First-principles data

When substitutional P (Si site, 4.2 Å deep) in Si-terminated RhSi(011) (MnP prototype) (indices refer to a cell with b < a < c) is calculated with BEEF-vdW on rescaled rev-vdW-DF2 geometries (remark: the same calculation in rev-vdW-DF2 missed its lab check on pure metals), the formation energy of substitutional P at the Si site relative to PH3(g) − 3/2 H2(g) and Si(s) is 0.02 eV.
We ran r2SCAN meta-GGA on the C_O–C_O center in m-zirconia (net charge -2, at one O lattice position having 4 Zr atoms 2.15 to 2.27 Å away and another having 3 Zr atoms 2.05 to 2.16 Å away) and found that its Q_O (Bader, single atom at r = 3.6 Å from the defect centre) is -1.31 e, its Q_O (Bader, single atom at r = 4.6 Å from the defect centre) is -1.31 e, its Q_O (Bader, single atom at r = 5.2 Å from the defect centre) is -1.35 e and its Q_O (Bader, single atom at r = 5.3 Å from the defect centre) is -1.35 e.
When a vacancy of Hf next to a vacancy of O in monoclinic HfO2 in P21/c (charge -1, spin 1/2, on the O site with 3 Hf at a mean 2.08 Å, about C1 symmetry, nucleus: O with 4 Hf at 2.14 to 2.26 Å, 2.74 Å from the atom with the most spin) is calculated with HSE06 hybrid DFT (remark: this charge is never the stable one), the p contribution to the site's PAW-sphere spin magnetisation is 0.016 electrons.
We ran LC-ωPBE-D3(BJ)/SMD//B3LYP-D4 on the breaking of the Ge-Si bond in a cluster model of SiGe, Ge(SiH3)(OH)2-SiH3, on reaction with F⁻ in the aqueous phase (1 further explicit water, etchant at 1 mol/L, associative path) (remark: this method missed its lab check; with so few waters the separated reactants lie too high, so the etchant seems too reactive) and found that its reactant-complex free energy at 25 °C, referenced to the free reactants is 0.0 kJ/mol, its Gibbs energy of activation Δ‡G for TS1 measured from the isolated reactants (formation of the Ge-F bond, 25 °C) is 14.2 kJ/mol, its Gibbs free energy of the first intermediate (adduct) relative to the separated reactants at 25 °C is 3.6 kJ/mol, its G_rel(TS2) at 25 °C (Ge–Si bond rupture, isolated reactants = 0) is 100.7 kJ/mol, its Gibbs free energy change at 25 °C from the separated reactants to the second intermediate, with the bond broken and a new group bonded to the central atom is 98.2 kJ/mol and its free energy of the third activated complex (H transfer) relative to the sum of the individual reactant free energies at 25 °C is 102.6 kJ/mol.
When the (111) face of Ag (silver) in Fm-3m, cubic (16.6 Å thick slab, relaxed (1×1) surface cell, cleaved between planes 2.37 Å apart, topmost Ag atom) is calculated with r2SCAN meta-GGA, the out-of-plane displacement Δz from the bulk site (positive outward) is -0.02 Å, the in-plane shift Δr∥ from the bulk lattice site is 0.00 Å, the QTAIM atomic charge is -0.02 e and the shortest Ag-Ag interatomic distance is 2.9 Å.
We ran r2SCAN meta-GGA on the Mg_Si–V_N center in β-silicon nitride (3-coordinate N site, mean N–Si bond length 1.73 Å, spin-only moments 1 μB (charge 0) and 0 μB (charge -1)) (remark: one charge is never the lowest (negative U); such barriers missed their lab check, and real ones can be far lower) and found that its classical electron capture barrier at charge 0 from the configuration coordinate diagram is 1.70 eV.
When HF2⁻-mediated Si–N bond breaking in the Si(OH)3-NHSiF3 cluster model of silicon nitride in water (associative attack at 1 molar etchant, with 3 more water molecules included explicitly) is calculated with ωB97M-V/C-PCM//B3LYP-D4 (remark: this method missed its lab check), the reactant-complex free energy at 25 °C, referenced to the free reactants is 3.5 kJ/mol, the Gibbs free energy of the first transition state (Si-F bond formation and H transfer) relative to the separated reactants at 25 °C is 76.8 kJ/mol, the Gibbs free energy of the first intermediate (adduct) relative to the separated reactants at 25 °C is 13.1 kJ/mol, the G(TS2, 2 H transfers) − G(separated reactants) at 25 °C is 28.7 kJ/mol, the Gibbs free energy of the second intermediate (adduct) relative to the separated reactants at 25 °C is 14.4 kJ/mol and the ΔG‡ of TS3 (step with 2 H transfers) with respect to the separated reactants at 25 °C is 50.4 kJ/mol.
We ran RPBE//rev-vdW-DF2 on the step from cyclo[CH(O)CH2CH2CHCHCH]* and O* (initial state) to cyclo[CH(O)CH2CHCHCHCH]* and OH* (final state) on the Mo(110) facet and found that its energy barrier measured from the isolated adsorbed reactants is 1.55 eV.
We ran HSE06 on r2SCAN geometries on an In atom (bonded to 5 O; 3.58 Å from the defect) at an O vacancy holding two H (charge +2; as one H on metal and a hydroxyl; the missing O was bonded to 2 In and 1 Ga; nearest metals Ga at 1.7 Å, In at 2.0 Å, In at 2.3 Å, In at 3.6 Å and Zn at 4.6 Å) in low-density amorphous InGaZnO4 (4.75 g/cm³) (remark: such values missed their lab check, which had only other elements; a learned potential made the glass) and found that its C_Q (e²qQ/h) of ¹¹⁵In is 301 MHz.
We ran B2GP-PLYP-D3(BJ)//ωB97X-D3(BJ) on the gas-phase dissociative ionization e⁻ + HfF4(NHMe2) → HfF3(NHMe2)⁺ + F + 2 e⁻ (remark: not checked against measurements) and found that its thermodynamic threshold energy at 0 K is 12.50 eV.
When an O atom (bonded to 1 In and 3 Zn; 3.33 Å from the defect) at an O vacancy (charge 0; the missing O was bonded to 4 Zn; nearest metals Zn at 1.4 Å, Zn at 1.7 Å, Zn at 2.1 Å, Zn at 2.5 Å and Zn at 3.6 Å) in amorphous In-Zn oxide (In:Zn = 1:5) is calculated with r2SCAN meta-GGA (remark: not checked against measurements; a learned potential made the glass; with the core hole its sign may differ), the initial-state O 1s core-level binding energy shift relative to the O average in the defect-free film is 0.17 eV and the initial-state O 1s core-level binding energy shift relative to the same atom in the defect-free structure is -0.04 eV.
We ran harmonic transition-state theory on rev-vdW-DF2 on the elementary step CH3C(CH)OH* + * → CH2C(CH)OH* + H* on Ru(10-11) (remark: this method missed its lab check on barriers) and found that its lg(k_fwd/s⁻¹) at 200 °C is 7.4, its lg(k_fwd/s⁻¹) at 300 °C is 8.3, its lg(k_fwd/s⁻¹) at 400 °C is 9.0 and its base-10 logarithm of the per-site reverse rate constant in s⁻¹ at 300 °C and unit coverages is 3.6.
We ran transition-state theory on r2SCAN+rVV10 on the reaction SiCl4(g) → SiCl3* + Cl* (dissociative adsorption; SiCl3 goes to the C atom and Cl to the Si atom) at an atom of a step's edge and the lower terrace's nearest (bare Si and bare C) on otherwise H-covered 4H-SiC(000-1) with bilayer steps (2.62 nm² cell) (remark: this method missed its lab check on barriers) and found that its log10 of the reaction rate per free site in s⁻¹ from the gas at 1 Torr and 1100 °C is 0.5, its log10 of the reaction rate per free site in s⁻¹ from the gas at 1 Torr and 1350 °C is 0.7, its log10 of the reaction rate per free site in s⁻¹ from the gas at 1 Torr and 1600 °C is 0.8 and its log₁₀ of the first-order rate constant for reaction from the adsorbed state, in s⁻¹, at 1100 °C is 9.5.
When Fe diffusion via vacancies in TiSi2 (titanium disilicide) in Fddd, orthorhombic (occupying the Ti lattice site, associated with a missing Ti atom, lattice constants in the order c > b > a) is calculated with optB86b-vdW on r2SCAN geometries (remark: not checked against measurements), the vacancy–solute binding energy, positive for attraction is 0.37 eV.
We ran RPBE on r2SCAN+rVV10 geometries on isolated W atom on free-standing monolayer h-BN with a four-atom hole (one N and its 3 neighbours) passivated by one H on each of its 6 rim atoms (remark: the same calculation in r2SCAN+rVV10 missed its lab check) and found that its −ΔE_ads at the most stable site, relative to the free atom is -0.09 eV, its ETS − E_free atom for penetration through the sheet is 1.27 eV, its ΔE_min (ref. adatom on pristine sheet) is -0.03 eV and its energy relative to an adatom on the pristine sheet at the transition state for passing through is 1.15 eV.
We ran DFT (PBEsol) on Mg-doped zincblende Al0.67Sc0.33N (18.8% cation substitution) with charge-compensating vacancies on 6.25% of the N sites (zero pressure, one Al23Sc16Mg9N45 SQS) (remark: not checked against measurements) and found that its a-axis lattice constant is 4.627 Å.
We ran HSE06//r2SCAN+rVV10 on the reaction O(surface) + F2(g) → 2 F(surface) + 1/2 O2(g) on initially pristine α-quartz SiO2(0001) siloxane surface in which 4.9 oxygen atoms per nm² have each been exchanged for 2 F (in-plane supercell area: 1.44 nm2) (remark: not checked against measurements; a rebuilt layer, which a real surface needn't reach) and found that its average ΔE of reaction over the coverage range from zero to the present coverage is -4.66 eV.
We ran harmonic transition-state theory on RPBE//rev-vdW-DF2 on the elementary step cyclo[C(CCH3)CCHCHCH]* → cyclo[C(CCH2)CCHCHCH]* + H* on the Ni/Si-terminated NiSi(111) surface and found that its lg(k_fwd/s⁻¹) at 200 °C is 0.3, its lg(k_fwd/s⁻¹) at 300 °C is 2.3, its lg(k_fwd/s⁻¹) at 400 °C is 3.7 and its base-10 logarithm of the per-site reverse rate constant in s⁻¹ at 300 °C and unit coverages is 3.7.
When one Nb atom on free-standing graphene with a divacancy whose 4 rim atoms are replaced by O is calculated with RPBE on r2SCAN+rVV10 geometries (remark: the same calculation in r2SCAN+rVV10 missed its lab check), the ETS − E_free atom for penetration through the sheet is -2.41 eV and the energy relative to an adatom on the pristine sheet at the transition state for passing through is -1.68 eV.
We ran HSE06 on r2SCAN geometries on amorphous SiOCN with 11% H and one added Al atom (midgap Fermi level) (remark: not checked against measurements; the glass is a bond-switching model) and found that its charge state with the lowest formation energy is 1 e.
We ran harmonic transition-state theory on optB88-vdW//rev-vdW-DF2 on the surface reaction Mo(PF3)6_ads → Mo(PF3)5_ads + PF3_ads on Mo3Si(110), Si termination (remark: the same calculation in rev-vdW-DF2 missed its lab check on barriers; a ligand is bound by another atom than usual) and found that its base-10 logarithm of the per-site reverse rate constant in s⁻¹ at 300 °C and unit coverages is -5.0.
We ran HSEsol on the V_La–V_O center in rhombohedral perovskite lanthanum aluminate (energetically preferred configuration in each charge state) (remark: not checked against measurements) and found that its E(0/+) - E_VBM is 0.52 eV.
We ran harmonic transition-state theory on RPBE//rev-vdW-DF2 on the reaction AlH2(iPr-amd)* → AlH(iPr-amd)* + H* on Co(0001) (iPr-amd: N,N'-diisopropylacetamidinate) and found that its lg(k_fwd/s⁻¹) at 200 °C is 3.5, its lg(k_fwd/s⁻¹) at 300 °C is 5.0, its lg(k_fwd/s⁻¹) at 400 °C is 6.1 and its log10 of the reaction probability per incident gas molecule at 300 °C is -14.3.
We ran r2SCAN meta-GGA on a Ga atom (neighbours O at 1.89, 1.93 and 2.00 Å; nearest metal Zn at 3.09 Å; 2.67 Å from the defect) with the most spin in its sphere at an O vacancy holding one H (charge 0; as H on metal; the missing O was bonded to 1 Ga and 3 Zn; nearest metals Zn at 1.7 Å, Zn at 1.9 Å, Zn at 2.3 Å, Ga at 2.7 Å and Zn at 3.3 Å) in amorphous Ga-Zn oxide (Ga:Zn = 1:2) (remark: not checked against measurements; a learned potential made the glass; this method's Ga and In couplings were 30 to 70% too small in two measured radicals; the isotropic part lacks core polarization; this form is never the stable one in HSE06) and found that its ⁶⁹Ga isotropic HFC constant is 2296 MHz, its gallium-69 principal hyperfine value of least magnitude is 2255 MHz, its intermediate-magnitude ⁶⁹Ga A-tensor principal component is 2257 MHz and its largest-magnitude principal component of the gallium-69 hyperfine interaction is 2376 MHz.
When the reactant complex of the gas-phase oxidative addition RhCp(CO) + H2O → RhHCp(OH)(CO) (singlet) is calculated with PW6B95-D3(BJ)//ωB97X-D3(BJ) (remark: not checked against measurements), the ΔH_298 with respect to the isolated reactants is -68.5 kJ/mol.
When the gas-phase reaction GeH3Br → GeH3 + Br is calculated with ωB97M(2)//PBE0-D3(BJ), the bond dissociation enthalpy (BDE) at 298 K is 344.1 kJ/mol.
When CH2CH2OH adsorbed on Ir(111) precovered with 11.6 F per nm² (1.03 nm² cell) is calculated with r2SCAN+rVV10//rev-vdW-DF2 (remark: the same calculation in rev-vdW-DF2 missed its lab check on clean surfaces), the energy of formation from CH4(g), H2O(g) and H2(g) is -0.33 eV and the E_ads − E_ads(clean surface), positive if weaker is -1.43 eV.
When Nb_Mo–V_S complex in free-standing monolayer 2H-MoS2 is calculated with HSE06 hybrid DFT (remark: such values missed their lab check), the E(0/+) - E_VBM is -0.19 eV, the E_CBM - E(0/+) is 2.41 eV, the Fermi-level position of the +1/0 charge-state transition, with the vacuum level as zero is -6.57 eV, the E(-/0) - E_VBM is 0.87 eV, the E_CBM - E(-/0) is 1.36 eV and the Fermi-level position of the 0/-1 charge-state transition, with the vacuum level as zero is -5.51 eV.
When the gas-phase reaction MoCl5 + HCOOH → Mo(HCOO)Cl4 + HCl is calculated with r2SCAN-D4//ωB97X-D3(BJ) (ωB97X-V for some structures) (remark: the same calculation in ωB97M-V missed its lab check on transition metals' reaction enthalpies), the enthalpy change of the reaction at 298 K is -16.3 kJ/mol.
When the 13 non-hydroxyl O atoms (those within 4 Å of the defect) at interstitial H (charge +1; as a hydroxyl; nearest metals Zn at 2.3 Å, In at 2.5 Å, Zn at 2.6 Å, In at 2.6 Å and In at 2.8 Å) in non-crystalline In–Ga–Zn oxide with [In]:[Ga]:[Zn] = 2:2:1 is calculated with r2SCAN meta-GGA (remark: not checked against measurements; a learned potential made the glass; without the cell's charged background, about 0.2 eV higher per unit of positive charge), the average initial-state O 1s core-level binding energy shift relative to the same atoms in the defect-free structure is 0.10 eV.
We ran transition-state theory on HSE06-D3(BJ)//r2SCAN+rVV10 on the etch step (*Si)3SiH + MeOH(g) → (*Si)3Si(OCH3) + H2(g) (MeOH replacing H) on Si(111) capped by a monolayer of H, one on each topmost Si (in-plane supercell area: 1.15 nm2) (remark: r2SCAN+rVV10 missed its lab check on barriers) and found that its log10 of the reaction rate per free site (s⁻¹) from the gas at 1 Torr and 25 °C is -20.1, its log10 of the reaction rate per free site (s⁻¹) from the gas at 1 Torr and 250 °C is -10.8, its log10 of the reaction rate per free site (s⁻¹) from the gas at 1 Torr and 600 °C is -5.7, its log10 of the first-order rate constant in s⁻¹ for reaction of the adsorbed reactant at 25 °C is -12.5 and its log10 of the first-order rate constant in s⁻¹ for reaction of the adsorbed reactant at 250 °C is -2.3.
We ran transition-state theory on r2SCAN+rVV10 on tetrakis(dimethylamido)hafnium adsorbed on a full inhibitor layer of butylamine (bound by BuNH2 → C4H10N* + ½ H2; 6.1 per nm²), less one molecule per cell, on clean tungsten (110) surface (1.48 nm² periodic slab model) (remark: not checked against measurements; with estimated vibrations) and found that its log10 of the molecular desorption rate constant in s⁻¹ at 150 °C is 12.9.